DFT (PBE) gives PbZrH3 (Cmcm) a cell volume per atom of 13 Å^3/atom.
rev-vdW-DF2 predicts that GeBiSbSe4 (R3m) has a cell volume per atom of 27 Å^3/atom.
SevenNet-l3i5 (machine-learned potential) gives ordered Mg0.75Cd0.125Hg0.125F2 (C2/m) a cell volume per atom of 13 Å^3/atom.
DFT (PBE) predicts that ordered Mg0.25Cd0.25Zn0.25Hg0.25Te (Aem2) has a cell volume per atom of 34 Å^3/atom.
DFT (PBEsol) gives In2Sc3YN6 (C2/m) a cell volume per atom of 12 Å^3/atom.
MACE-MPA-0 (machine-learned potential) gives ordered NbZr0.5Ti0.5O4 (I-42m) a cell volume per atom of 11 Å^3/atom.
MACE-MPA-0 (machine-learned potential) gives ScNbO4 (I41/a) a cell volume per atom of 11 Å^3/atom.
MACE-MPA-0 (machine-learned potential) gives ordered Ge0.5Si0.5O2 (C222_1) a cell volume per atom of 16 Å^3/atom.
DFT (PBEsol) predicts that AlGaNP (Pmn2_1) has a cell volume per atom of 15 Å^3/atom.
DFT (PBEsol) predicts that NbZrCN (R3m) has a cell volume per atom of 11 Å^3/atom.
r2SCAN meta-GGA predicts that WTiCP (R3m) has a cell volume per atom of 13 Å^3/atom.
WC gives Sn3MgSe4 (Pm-3m) a cell volume per atom of 26 Å^3/atom.